Computed values

Q: What does PBEsol ΔSCF on r²SCAN+rVV10 geometries give for a surface Pt atom (bonded to 9 Pt, and to C of the adsorbate; 0.1 Å above the adsorbate-free surface's top heavy atom; one of 3 alike) beside the adsorbed product of the step CCTBA → CO* + C11H10Co2O5* (CCTBA dissociates at its Co-C bond) on adsorbate-free Pt(111) (coverage 0.94 per nm²) (remark: its lab check passed, but had no case like this; the program warned about the relaxation's electronic state; the product may have lower forms)?
A: The Pt 4f7/2 core-level binding energy relative to EF (calibrated against one experimental peak) is 71.17 eV and the Pt 4f7/2 BE shift from the substrate signal is 0.10 eV.